| Compound | Space group | System | Method | Remark | Calculated minimum direct band gap [eV] | observed |
|---|---|---|---|---|---|---|
| GeSn2S3Se3 | - | free-standing 2D crystal | MS2 | - | 1.474 | - |
| tetragonal PbTiO3 | P4mm | +1.5% biaxial strain in the (001) plane | GW (G₀W₀@PBE) | - | 3.412 | - |
| rhombohedral Nb2NaKO6 | R3, #146 | - | r2SCAN meta-GGA | - | 4.433 | - |
| 4H-ZnS | - | initially P63mc, polymorph 2 | PBE0@PBE | - | 4.217 | band gap = 3.85 eV (4H) |
| hexagonal K2Be2AsBi | P-6m2, #187 | - | HSE06@PBE | - | 0.853 | - |
| monoclinic Li2TeO3 | Cc, #9 | (100) in-plane biaxial strain of +0.5% | DFT (PBE) | - | 3.131 | - |
| monoclinic ZnCd2MgO4 | Pm, #6 | (100) in-plane biaxial strain of +0.8% | DFT (PBEsol) | - | 0.512 | - |
| rhombohedral LaSbAl2O6 | R32, #155 | - | DFT (PBE) | - | 1.861 | - |
| rutile MgF2 | P4_2/mnm, #136 | (001) in-plane biaxial strain of -1.2% | RPBE | - | 7.499 | unstrained MgF2 (P42/mnm): optical gap = 11.8 eV (single crystal) |
| trigonal ordered Sc0.25Al0.75N | P3m1, #156 | - | DFT-LDA | - | 2.946 | - |
| PbF2 | Fm-3m | - | WC | - | 4.476 | band gap = 5.0 eV (CaF2 type, approximate) |
| orthorhombic NbKO3 | - | shear strain of +1.5% between the [100] and [010] directions | PBE0 | - | 4.966 | - |
| CaMnAsBi | I4/mmm | +3% biaxial strain in the (001) plane | HSE03 | doubtful: the step to a band edge, which was taken from another method's bands, may not hold here | 0.457 | - |
| wolframite-type TaScO4 | P2/c, #13 | - | GW (G₀W₀@PBE) | - | 5.710 | - |
| monoclinic AlGa2BN4 | Pm, #6 | - | HSE06@PBE | - | 4.271 | - |
| monoclinic TiSiO4 | P2, #3 | - | HSEsol | - | 5.491 | - |